The (110) surface of TiTaN (P4/nmm) was studied in r2SCAN+rVV10, where its surface energy equals 2.35 J/m². Within DFT-r2SCAN, a (131)-oriented ordered Na1.5Li0.5HfS3 surface (C2/m) is found to have a surface energy of 0.45 J/m².